{"compound": "Au₂PdSn", "space_group": "#119", "method": "r2SCAN", "Au 5d PDOS at E_F (states/eV/Au atom)": 0.11, "Pd 4d PDOS at E_F (states/eV/Pd atom)": 0.35, "Sn 5s PDOS at E_F (states/eV/Sn atom)": 0.15, "Sn 5p PDOS at E_F (states/eV/Sn atom)": 0.47}
{"compound": "MgTiIn2", "space_group": "P4/mmm", "method": "r2SCAN", "Ti 3d PDOS at E_F (states/eV/Ti atom)": 0.55, "In 5s PDOS at E_F (states/eV/In atom)": 0.016, "In 5p PDOS at E_F (states/eV/In atom)": 0.13}
{"compound": "Sc4AgZnAl2", "space_group": "R-3m", "method": "r2SCAN", "Sc 3d PDOS at E_F (states/eV/Sc atom)": 1.06, "Ag 4d PDOS at E_F (states/eV/Ag atom)": 0.14, "Zn 3d PDOS at E_F (states/eV/Zn atom)": 0.013, "Al 3p PDOS at E_F (states/eV/Al atom)": 0.14}
{"compound": "TiCo₆Si₆", "space_group": "#191", "method": "r2SCAN", "Ti 3d PDOS at E_F (states/eV/Ti atom)": 0.67, "Co 3d PDOS at E_F (states/eV/Co atom)": 0.40, "Si 3p PDOS at E_F (states/eV/Si atom)": 0.12}
{"compound": "TiVIr₂", "space_group": "#63", "method": "r2SCAN", "Ti 3d PDOS at E_F (states/eV/Ti atom)": 0.37, "V 3d PDOS at E_F (states/eV/V atom)": 0.98, "Ir 5d PDOS at E_F (states/eV/Ir atom)": 0.22}
{"compound": "HfTiMn", "space_group": "Imma", "method": "r2SCAN", "Hf 5d PDOS at E_F (states/eV/Hf atom)": 0.59, "Ti 3d PDOS at E_F (states/eV/Ti atom)": 1.18, "Mn 3d PDOS at E_F (states/eV/Mn atom)": 0.90}
{"compound": "Sc₆Pd₅Sb", "space_group": "#65", "method": "r2SCAN", "Sc 3d PDOS at E_F (states/eV/Sc atom)": 0.53, "Pd 4d PDOS at E_F (states/eV/Pd atom)": 0.15, "Sb 5s PDOS at E_F (states/eV/Sb atom)": 0.018, "Sb 5p PDOS at E_F (states/eV/Sb atom)": 0.11}
{"compound": "LaAuBi₂", "space_group": "#139", "method": "r²SCAN+rVV10", "La 5d PDOS at E_F (states/eV/La atom)": 0.27, "La 4f PDOS at E_F (states/eV/La atom)": 0.14, "Au 5d PDOS at E_F (states/eV/Au atom)": 0.065, "Bi 6s PDOS at E_F (states/eV/Bi atom)": 0.023, "Bi 6p PDOS at E_F (states/eV/Bi atom)": 0.48}
{"compound": "Hf₃NiPd₂Ga₃", "space_group": "#174", "method": "r2SCAN", "Hf 5d PDOS at E_F (states/eV/Hf atom)": 0.32, "Ni 3d PDOS at E_F (states/eV/Ni atom)": 0.16, "Pd 4d PDOS at E_F (states/eV/Pd atom)": 0.078, "Ga 4s PDOS at E_F (states/eV/Ga atom)": 0.008, "Ga 4p PDOS at E_F (states/eV/Ga atom)": 0.11}
{"compound": "Y4RuBi", "space_group": "C2/c", "method": "r2SCAN", "Y 4d PDOS at E_F (states/eV/Y atom)": 0.84, "Ru 4d PDOS at E_F (states/eV/Ru atom)": 0.16, "Bi 6s PDOS at E_F (states/eV/Bi atom)": 0.017, "Bi 6p PDOS at E_F (states/eV/Bi atom)": 0.20}
{"compound": "Ba3Ag2Zn2", "space_group": "Immm", "method": "r2SCAN", "Ba 5d PDOS at E_F (states/eV/Ba atom)": 1.12, "Ag 4d PDOS at E_F (states/eV/Ag atom)": 0.026, "Zn 3d PDOS at E_F (states/eV/Zn atom)": 0.005}
{"compound": "La₃GeS₂", "space_group": "#164", "method": "r²SCAN+rVV10", "La 5d PDOS at E_F (states/eV/La atom)": 0.51, "La 4f PDOS at E_F (states/eV/La atom)": 0.11, "Ge 4s PDOS at E_F (states/eV/Ge atom)": 0.002, "Ge 4p PDOS at E_F (states/eV/Ge atom)": 0.27, "S 3p PDOS at E_F (states/eV/S atom)": 0.070}